D023 zirconium trialuminide (I4/mmm, tetragonal), r2SCAN structure | r2SCAN + Boltzmann transport with a constant relaxation time (remark: this method missed its lab check on Hall coefficients for a constant mean free path; a component's sign depends on the scattering that is assumed) | low-field Hall coefficient R_0 for H ∥ a at T = 295 K: -5.10 ×10⁻¹⁰ m³/C | initial slope dρ_H/dB of the ordinary Hall resistivity at 295 K for B ∥ c (negative if electron-like): -0.938 ×10⁻¹⁰ m³/C | ordinary R_H at 295 K (low-field limit, directional average, negative if electron-like): -3.71 ×10⁻¹⁰ m³/C
YPt2Si (Pnma, orthorhombic), r2SCAN structure, axes c < b < a | r2SCAN + Boltzmann transport with a constant relaxation time (remark: this method missed its lab check on Hall coefficients for a constant mean free path) | low-field Hall coefficient R_0 for H ∥ a at T = 295 K: -5.59 ×10⁻¹⁰ m³/C | weak-field ordinary Hall coefficient at 295 K with the magnetic field along the b axis: -4.21 ×10⁻¹⁰ m³/C | initial slope dρ_H/dB of the ordinary Hall resistivity at 295 K for B ∥ c (negative if electron-like): -5.14 ×10⁻¹⁰ m³/C | ordinary R_H at 295 K (low-field limit, directional average, negative if electron-like): -4.98 ×10⁻¹⁰ m³/C
LaMgAg (P-62m), r2SCAN structure | r2SCAN+SOC + Boltzmann transport with a constant mean free path (remark: the same calculation in r2SCAN missed its lab check) | low-field Hall coefficient R_0 for H ∥ a at T = 295 K: 0.190 ×10⁻¹⁰ m³/C | initial slope dρ_H/dB of the ordinary Hall resistivity at 295 K for B ∥ c (negative if electron-like): 5.42 ×10⁻¹⁰ m³/C | ordinary R_H at 295 K (low-field limit, directional average, negative if electron-like): 1.93 ×10⁻¹⁰ m³/C
Ni3Sn2 (Pnma), r2SCAN structure, axes b < a < c | r2SCAN + Boltzmann transport with a constant relaxation time (remark: this method missed its lab check on Hall coefficients for a constant mean free path) | low-field Hall coefficient R_0 for H ∥ a at T = 295 K: 1.73 ×10⁻¹⁰ m³/C | weak-field ordinary Hall coefficient at 295 K with the magnetic field along the b axis: 3.56 ×10⁻¹⁰ m³/C | initial slope dρ_H/dB of the ordinary Hall resistivity at 295 K for B ∥ c (negative if electron-like): -0.867 ×10⁻¹⁰ m³/C | ordinary R_H at 295 K (low-field limit, directional average, negative if electron-like): 1.48 ×10⁻¹⁰ m³/C
YPdGa (Pnma, orthorhombic), r2SCAN structure, axes b < a < c | PBEsol + Boltzmann transport with a constant mean free path (remark: the same calculation in r2SCAN missed its lab check) | low-field Hall coefficient R_0 for H ∥ a at T = 295 K: -1.52 ×10⁻¹⁰ m³/C | weak-field ordinary Hall coefficient at 295 K with the magnetic field along the b axis: -1.58 ×10⁻¹⁰ m³/C | initial slope dρ_H/dB of the ordinary Hall resistivity at 295 K for B ∥ c (negative if electron-like): -0.123 ×10⁻¹⁰ m³/C | ordinary R_H at 295 K (low-field limit, directional average, negative if electron-like): -1.07 ×10⁻¹⁰ m³/C
KSn2 (P6_3/mmc, hexagonal), r2SCAN structure | r2SCAN + Boltzmann transport with a constant relaxation time (remark: this method missed its lab check on Hall coefficients for a constant mean free path) | low-field Hall coefficient R_0 for H ∥ a at T = 295 K: 0.182 ×10⁻¹⁰ m³/C | initial slope dρ_H/dB of the ordinary Hall resistivity at 295 K for B ∥ c (negative if electron-like): -4.09 ×10⁻¹⁰ m³/C | ordinary R_H at 295 K (low-field limit, directional average, negative if electron-like): -1.24 ×10⁻¹⁰ m³/C
lanthanum monobismuthide (Fm-3m, cubic), r2SCAN structure | PBEsol + Boltzmann transport with a constant relaxation time (remark: the same calculation in r2SCAN missed its lab check on Hall coefficients for a constant mean free path; without dispersion, so weakly bound layers or chains may lie too far apart; the mean Hall coefficient's sign depends on the scattering that is assumed) | ordinary Hall coefficient for ω_cτ ≪ 1 at 295 K (R_H < 0 for electrons): -46.5 ×10⁻¹⁰ m³/C
Ba5Al5Sn (P-6m2, hexagonal), r2SCAN structure | r2SCAN + Boltzmann transport with a constant mean free path (remark: this method missed its lab check) | low-field Hall coefficient R_0 for H ∥ a at T = 295 K: 12.3 ×10⁻¹⁰ m³/C | initial slope dρ_H/dB of the ordinary Hall resistivity at 295 K for B ∥ c (negative if electron-like): -3.55 ×10⁻¹⁰ m³/C | ordinary R_H at 295 K (low-field limit, directional average, negative if electron-like): 7.00 ×10⁻¹⁰ m³/C
Y2Ni12As7 (P-6, hexagonal), r2SCAN structure | HSE06 + Boltzmann transport with a constant relaxation time (remark: the same calculation in r2SCAN missed its lab check on Hall coefficients for a constant mean free path; so anisotropic that a polycrystal's value can lie far from the mean) | low-field Hall coefficient R_0 for H ∥ a at T = 295 K: 2.82 ×10⁻¹⁰ m³/C | initial slope dρ_H/dB of the ordinary Hall resistivity at 295 K for B ∥ c (negative if electron-like): -4.43 ×10⁻¹⁰ m³/C | ordinary R_H at 295 K (low-field limit, directional average, negative if electron-like): 0.399 ×10⁻¹⁰ m³/C
Ti2InN MAX phase, r2SCAN structure | r2SCAN + Boltzmann transport with a constant relaxation time (remark: this method missed its lab check on Hall coefficients for a constant mean free path) | low-field Hall coefficient R_0 for H ∥ a at T = 295 K: -8.81 ×10⁻¹⁰ m³/C | initial slope dρ_H/dB of the ordinary Hall resistivity at 295 K for B ∥ c (negative if electron-like): -7.83 ×10⁻¹⁰ m³/C | ordinary R_H at 295 K (low-field limit, directional average, negative if electron-like): -8.49 ×10⁻¹⁰ m³/C
Li2CdPb (Fm-3m, cubic), r2SCAN structure | r2SCAN+SOC + Boltzmann transport with a constant relaxation time (remark: the same calculation in r2SCAN missed its lab check on Hall coefficients for a constant mean free path; the mean Hall coefficient's sign depends on the scattering that is assumed) | ordinary Hall coefficient for ω_cτ ≪ 1 at 295 K (R_H < 0 for electrons): -2.19 ×10⁻¹⁰ m³/C
HgCd2 (I4/mmm, tetragonal), r2SCAN structure | r2SCAN + Boltzmann transport with a constant mean free path (remark: this method missed its lab check; the mean Hall coefficient's sign depends on the scattering that is assumed; the bands' parts of the mean Hall coefficient nearly cancel, so unequal scattering could change even its sign) | low-field Hall coefficient R_0 for H ∥ a at T = 295 K: 0.816 ×10⁻¹⁰ m³/C | initial slope dρ_H/dB of the ordinary Hall resistivity at 295 K for B ∥ c (negative if electron-like): -0.183 ×10⁻¹⁰ m³/C | ordinary R_H at 295 K (low-field limit, directional average, negative if electron-like): 0.483 ×10⁻¹⁰ m³/C
CaRhIn (Pnma), r2SCAN structure, axes b < a < c | HSE06 + Boltzmann transport with a constant relaxation time (remark: the same calculation in r2SCAN missed its lab check on Hall coefficients for a constant mean free path; a component's sign depends on the scattering that is assumed) | low-field Hall coefficient R_0 for H ∥ a at T = 295 K: -0.195 ×10⁻¹⁰ m³/C | weak-field ordinary Hall coefficient at 295 K with the magnetic field along the b axis: -4.00 ×10⁻¹⁰ m³/C | initial slope dρ_H/dB of the ordinary Hall resistivity at 295 K for B ∥ c (negative if electron-like): 0.037 ×10⁻¹⁰ m³/C | ordinary R_H at 295 K (low-field limit, directional average, negative if electron-like): -1.39 ×10⁻¹⁰ m³/C
A15 Mo3Os, r2SCAN structure | r2SCAN+SOC + Boltzmann transport with a constant mean free path (remark: the same calculation in r2SCAN missed its lab check; the mean Hall coefficient's sign depends on the scattering that is assumed) | ordinary Hall coefficient for ω_cτ ≪ 1 at 295 K (R_H < 0 for electrons): -0.188 ×10⁻¹⁰ m³/C
YRu3B2 (P6/mmm, hexagonal), r2SCAN structure | r2SCAN+SOC + Boltzmann transport with a constant mean free path (remark: the same calculation in r2SCAN missed its lab check) | low-field Hall coefficient R_0 for H ∥ a at T = 295 K: 0.217 ×10⁻¹⁰ m³/C | initial slope dρ_H/dB of the ordinary Hall resistivity at 295 K for B ∥ c (negative if electron-like): 0.038 ×10⁻¹⁰ m³/C | ordinary R_H at 295 K (low-field limit, directional average, negative if electron-like): 0.157 ×10⁻¹⁰ m³/C
YAgSn (P6_3mc, hexagonal), r2SCAN structure | PBEsol + Boltzmann transport with a constant mean free path (remark: the same calculation in r2SCAN missed its lab check; the mean Hall coefficient's sign depends on the scattering that is assumed; so anisotropic that a polycrystal's value can lie far from the mean) | low-field Hall coefficient R_0 for H ∥ a at T = 295 K: -26.4 ×10⁻¹⁰ m³/C | initial slope dρ_H/dB of the ordinary Hall resistivity at 295 K for B ∥ c (negative if electron-like): 5.62 ×10⁻¹⁰ m³/C | ordinary R_H at 295 K (low-field limit, directional average, negative if electron-like): -15.7 ×10⁻¹⁰ m³/C